Simulation summary

amorphous HfO2 with 6.7 F per nm², surface Hf atom (bonded to 5 O and F, and to Br of the adsorbate; 3.2 Å below the adsorbate-free surface's top heavy atom) beside reacted HBr (split into Br (on Hf) and H (on O)), coverage 0.84 per nm²
functional: r²SCAN+rVV10
remark: one small patch, and a learned potential made the glass; the surface is metastable, as it has a lower form; other products may be lower
Hf-O bond length (min): 2.05 angstrom
distance from Hf to its farthest bonded O neighbor: 2.74 angstrom
Hf-F bond distance: 2.12 angstrom
length of the Hf-Br bond to the adsorbed species: 2.62 angstrom